First-principles data

With DD-r2SCAN, we obtain for a Sn dopant on a Hf site (Sn_Hf) in monoclinic HfO2 (lowest-energy configuration for each charge state) (remark: the supercell may bias an open shell's anisotropy; not checked against measurements) a slope of the formation energy with tensile biaxial strain in the (001) plane (charge +1, Fermi level at the valence band top) of 14 meV/% and a slope of the formation energy with tensile strain under uniaxial stress along [100] (charge +1, Fermi level at the valence band top) of 12 meV/%.